{"formula": "Sb1 Ti1 V1", "sg": "#139", "xc": "r²SCAN", "main component Vzz of the EFG tensor at Ti [×10²¹ V/m²]": -3.50, "EFG asymmetry parameter η at the Ti site": 0.00, "Ti NQCC (absolute value) [MHz]": 20.9, "highest zero-field quadrupole resonance frequency of the Ti nuclei [MHz]": 4.48, "main component Vzz of the EFG tensor at V [×10²¹ V/m²]": -3.46, "EFG asymmetry parameter η at the V site": 0.15}
{"formula": "Ca2 Ni1 Pt1 Sn4", "sg": "#38", "xc": "r²SCAN", "main component Vzz of the EFG tensor at Ni [×10²¹ V/m²]": 2.00, "EFG asymmetry parameter η at the Ni site": 0.35, "Ni NQCC (absolute value) [MHz]": 7.85, "highest zero-field quadrupole resonance frequency of the Ni nuclei [MHz]": 4.01}